Calculated properties

Calculations on SrCaNBr (P63mc) with HSE06 hybrid DFT yield a calculated band gap Eg of 3.31 eV.